| formula | system | functional | remark | n_s(defect) − n_s(no defect) within the same atom's sphere |
|---|---|---|---|---|
| amorphous InGaZnO4 | In atom (with a share of the trapped electrons; neighbours O at 2.11, 2.17 and 2.25 Å; nearest metal Zn at 2.56 Å; 3.93 Å from the defect) at interstitial H (charge -1; as a hydroxyl; nearest metals Ga at 2.3 Å, In at 2.4 Å, Ga at 2.4 Å, Ga at 2.6 Å and In at 3.0 Å) | r²SCAN | a learned potential made the glass; metals trap two of the electrons, and in HSE06 such forms are almost never as stable as charge +1; includes a lasting rearrangement of the glass | 0.17 |